{"compound": "Si(111), with one H on each top Si atom, after replacing 2.6 H per nm² by F", "system": "removal of one surface atom as SiF(g), 1.15 nm² cell", "method": "HSE06//r2SCAN+rVV10", "remark": "not checked against measurements; an upper bound", "minimum removal energy over the sites sampled, any ligands coming from the surface [eV]": 6.24}
{"compound": "a Si dangling bond (backed by two N and one O) near the interface of Si4O5N2 on Si(001)", "system": "1.9 Å into the amorphous Si4O5N2 from interface 1, total charge 0, reaction: Si• + HF → Si-F + H", "method": "LC-ωPBE + transition-state theory with a kT/h prefactor", "remark": "one path at one site in one model; the bonds that change differ from those named; the released atom ends up bonded, not free; may include a change elsewhere in the stack; not checked against measurements", "log₁₀ of the forward reaction rate (s⁻¹) including zero-point energy at 125 °C": 1.8, "log₁₀ of the forward reaction rate (s⁻¹) including zero-point energy at 400 °C": 6.5}
{"compound": "the gas-phase dissociative electron attachment e⁻ + SbH2(NEtMe) → SbH(NEtMe)⁻ + H", "method": "B2GP-PLYP-D3(BJ)//ωB97X-D3(BJ)", "remark": "not checked against measurements", "thermodynamic threshold (T = 0 K) [eV]": 1.47}
{"compound": "wurtzite AlN alloyed with Mg and Zr at 8.33% and 8.33% of the cation sites, respectively", "system": "fully relaxed, single Al40Mg4Zr4N48 SQS, single domain", "method": "HSE", "remark": "not checked against measurements", "piezoelectric modulus e33 [C/m²]": 1.93, "piezoelectric modulus e31 [C/m²]": -0.66, "piezoelectric modulus e15 [C/m²]": -0.32, "effective piezoelectric stress coefficient e31,f of a clamped film [C/m²]": -1.42}
{"compound": "gaseous InMeI", "system": "name: iodo(methyl)indium", "method": "B2GP-PLYP-D3(BJ)//ωB97X-D3(BJ)", "remark": "not checked against measurements; probably a little low, as the bonds to iodine come out too short", "E(neutral) − E(anion) with both at the neutral equilibrium geometry [eV]": 1.67, "VDE (anion) [eV]": 2.44}
{"compound": "hydroxylated monoclinic HfO2(-111) with terminal and bridging OH densities of 2.3 and 2.3 nm⁻² respectively", "system": "band of the N-H stretch of NH bonded to C and Hf (one mode per cell) at the reacting site after the step OH* + aniline → NHPh* + H2O, simulation cell of 1.3 nm²", "method": "GGA-PBEsol", "remark": "such values missed their lab check in r2SCAN+rVV10; the product may have lower forms", "harmonic frequency [cm^-1]": 3413}
{"compound": "gas-phase reaction Co(acnac)2 → Co(acnac) + acnac", "system": "acnac: 4-methylamino-3-penten-2-onato", "method": "a collision-limit estimate on r2SCAN-D4//PBE0-D3(BJ)", "remark": "not checked against measurements; a ground state's spin is unsure", "log10 of an upper bound on the high-pressure rate constant in s⁻¹ at 200 °C": -25.6, "log10 of an upper bound on the high-pressure rate constant in s⁻¹ at 300 °C": -17.5, "log10 of an upper bound on the high-pressure rate constant in s⁻¹ at 400 °C": -11.8}
{"compound": "Al3Zr", "space_group": "I4/mmm", "system": "0.2 at.% excess Al, D023 structure", "method": "r2SCAN + dilute-defect thermodynamics", "remark": "this method missed its lab check on diffusion in compounds; a lower path may exist", "Arrhenius activation energy of Dc for the Al antisite-vacancy pair at 300 °C, including defect formation and migration [eV]": 5.03, "Q2V,eff (∥ c, 300 °C), E_f,2V + Em,2V [eV]": 4.97, "Ea,eff for Al_i-mediated diffusion along [001] at 300 °C (formation + migration) [eV]": 3.15, "Ea,eff for Zr_i-mediated diffusion along [001] at 300 °C (formation + migration) [eV]": 9.79}
{"compound": "Ni(111) slab with adsorbed Al(acac)(CH3)2", "system": "acac: acetylacetonate", "method": "detailed balance with unit sticking on r2SCAN+rVV10//rev-vdW-DF2", "remark": "the same calculation in rev-vdW-DF2 missed its lab check on binding energies; some starts fell apart, so it may be short-lived", "log10(kd/s⁻¹) for desorption at 200 °C": -0.1, "log10(kd/s⁻¹) for desorption at 300 °C": 3.4, "log10(kd/s⁻¹) for desorption at 400 °C": 5.9}
{"compound": "bare Ru(0001) surface", "system": "reaction Ti(NMe2)4 → C8H23N4Ti* + H* (by C-H scission; Ti(NMe2)4 = tetrakis(dimethylamido)titanium) at a full inhibitor layer of aniline (bound by aniline → C6H6N* + ½ H2; 1.9 per nm²), less one molecule per cell,, supercell area of 1.57 nm²", "method": "rev-vdW-DF2//r2SCAN+rVV10", "remark": "not checked against measurements", "ETS relative to the separated reactants [eV]": -1.67, "reaction barrier from the adsorbed state [eV]": 0.43, "change in transition-state energy on inhibition, inhibited minus uninhibited, most favourable site on each surface [eV]": 0.98, "ΔE_rxn (separated reactants → adsorbed products) [eV]": -2.65}
{"compound": "MFM capacitor of tetragonal (P4mm) BaTiO3 (001) with its Ni-terminated NiAl(001) top and bottom electrodes shorted", "system": "16 cation planes thick, ending in TiO2 below and BaO above, CsCl-type NiAl strained to fit the film, abrupt single-domain model, polarized toward the top interface, reached by spontaneous reversal from the opposite polarity, at the interface that the polarization points away from", "method": "r2SCAN+rVV10", "remark": "not checked against measurements", "out-of-plane separation Δz between the film's outermost cations and the electrode's terminating plane [Å]": 2.01, "interface-plane rumpling on the electrode side [Å]": 0.00, "Bader charge summed over the near half of the electrode, per interface area [e/nm²]": 1.88, "⟨q_Bader⟩ of the film's outermost O atoms [e]": -1.22, "max. height of film O above the film's terminating cation layer [Å]": 0.12}
{"compound": "vitreous Ta3N5", "system": "reaction Ta-N + HF → Ta-F + H-N of one molecule with one Ta-N bond, attack on the Ta of an TaN7 unit at one 2.11 Å bond chosen for a low saddle point, leaving N shared by 3 Ta at 91° and 138° to that bond", "method": "r2SCAN+rVV10", "remark": "a learned potential made the glass; other bonds change too; the molecule splits at another bond first; the attacked bond doesn't fully break", "ZPE correction to ΔE_rxn (relative to the separated gas molecule and glass) [eV]": 0.12}